compound & space group & system & functional & remark & defect formation enthalpy ΔH$_f$ [eV] \\
\hline
intermetallic Au$_3$Zn$_{13}$ & Amm2, no. 38 & neutral Zn-on-Au antisite (next to 1 Au and 11 Zn), Au-rich environment, 32 atoms per supercell & DFT-HSE06 & doubtful: it includes the strain energy of another functional's geometry & 0.81 \\